1. amorphous InGaZnO4 (cooled at 270 K/ps), In atom (neighbours O at 2.12, 2.25, 2.26, 2.28 and 2.30 Å; H at 1.90 Å; nearest metal Ga at 2.99 Å; 1.9 Å from the defect) at interstitial H (charge -1; as H on metal; nearest metals In at 1.9 Å, In at 1.9 Å, Zn at 2.9 Å, Ga at 3.1 Å and Zn at 3.7 Å): LAK ΔSCF on r²SCAN geometries (remark: not checked against measurements; a learned potential made the glass; usually not the lowest form at this charge; without the cell's charged background, about 0.2 eV higher per unit of positive charge) In 3d chemical shift in binding energy, referenced to the average of all In sites in the defect-free film 0.21 eV